Sr2TaO3N [Cmcm] by DFT (r2SCAN) => conduction-band density-of-states effective mass 1.2 mₑ, effective conduction band density of states (300 K) 3.2e+19 per cm³, CB1–CB2 separation 1.11 eV, hole mass 0.53 mₑ, hole density-of-states effective mass 1.8 mₑ, effective density of states in the valence band at 300 K 6.2e+19 per cm³
ScBaLiSe₃ [No. 63] by DFT (r2SCAN) => conduction-band density-of-states effective mass 0.64 mₑ, effective conduction band density of states (300 K) 1.3e+19 per cm³, CB1–CB2 separation 0.38 eV, hole mass 0.54 mₑ, hole density-of-states effective mass 0.71 mₑ, effective density of states in the valence band at 300 K 1.5e+19 per cm³
PrCeLi₂O₂Se₂ [No. 99] by DFT (r2SCAN) => conduction-band density-of-states effective mass 5.4 mₑ, effective conduction band density of states (300 K) 3.2e+20 per cm³, spacing of the two lowest conduction bands in the spin channel of the CBM 0.00 eV, hole density-of-states effective mass 15 mₑ, effective density of states in the valence band at 300 K 1.5e+21 per cm³, E(VB) − E(VB−1) in the spin channel of the valence-band maximum 0.03 eV
Li3LaP2 [P-3m1] by DFT (r2SCAN) => conduction-band density-of-states effective mass 1.0 mₑ, effective conduction band density of states (300 K) 2.5e+19 per cm³, CB1–CB2 separation 1.62 eV, hole mass 0.60 mₑ, hole density-of-states effective mass 2.0 mₑ, effective density of states in the valence band at 300 K 7.2e+19 per cm³
PtO₂ [No. 166] by r²SCAN+rVV10 => conduction-band density-of-states effective mass 4.4 mₑ, effective conduction band density of states (300 K) 2.3e+20 per cm³, CB1–CB2 separation 1.21 eV, hole mass 3.0 mₑ, hole density-of-states effective mass 9.2 mₑ, effective density of states in the valence band at 300 K 7e+20 per cm³
LaYSe3 [Pnma] by r²SCAN+rVV10 => conduction-band density-of-states effective mass 0.43 mₑ, effective conduction band density of states (300 K) 7.1e+18 per cm³, CB1–CB2 separation 0.45 eV, hole mass 0.85 mₑ, hole density-of-states effective mass 1.7 mₑ, effective density of states in the valence band at 300 K 5.5e+19 per cm³
CeTlTeS [No. 160] by r²SCAN+rVV10 => conduction-band density-of-states effective mass 15 mₑ, effective conduction band density of states (300 K) 1.5e+21 per cm³, spacing of the two lowest conduction bands in the spin channel of the CBM 0.06 eV, hole density-of-states effective mass 23 mₑ, effective density of states in the valence band at 300 K 2.7e+21 per cm³, E(VB) − E(VB−1) in the spin channel of the valence-band maximum 0.58 eV
KNiAl₂(PO₄)₃·2H₂O [No. 15] by r²SCAN+U => conduction-band density-of-states effective mass 23 mₑ, effective conduction band density of states (300 K) 2.9e+21 per cm³, spacing of the two lowest conduction bands in the spin channel of the CBM 0.00 eV, separation between the spin-up and spin-down conduction band minima 0.84 eV, hole mass 10 mₑ, hole density-of-states effective mass 6.6 mₑ
Li₅HF₄ [No. 166] by DFT (r2SCAN) => conduction-band density-of-states effective mass 3.1 mₑ, effective conduction band density of states (300 K) 1.4e+20 per cm³, CB1–CB2 separation 2.69 eV, hole mass 1.6 mₑ, hole density-of-states effective mass 4.0 mₑ, effective density of states in the valence band at 300 K 2e+20 per cm³
MgCo4O8 [C2] by r²SCAN+U => conduction-band density-of-states effective mass 2.2 mₑ, effective conduction band density of states (300 K) 8e+19 per cm³, spacing of the two lowest conduction bands in the spin channel of the CBM 0.02 eV, hole mass 4.2 mₑ, hole density-of-states effective mass 5.0 mₑ, effective density of states in the valence band at 300 K 2.8e+20 per cm³
beta-NaLiSO4 [P31c] by DFT (r2SCAN) => conduction-band density-of-states effective mass 0.57 mₑ, effective conduction band density of states (300 K) 1.1e+19 per cm³, CB1–CB2 separation 1.36 eV, hole mass 34 mₑ, hole density-of-states effective mass 22 mₑ, effective density of states in the valence band at 300 K 2.7e+21 per cm³
SnSr₇N₆ [No. 60] by DFT (r2SCAN) => conduction-band density-of-states effective mass 0.28 mₑ, effective conduction band density of states (300 K) 3.6e+18 per cm³, CB1–CB2 separation 0.99 eV, hole mass 7.2 mₑ, hole density-of-states effective mass 8.3 mₑ, effective density of states in the valence band at 300 K 6e+20 per cm³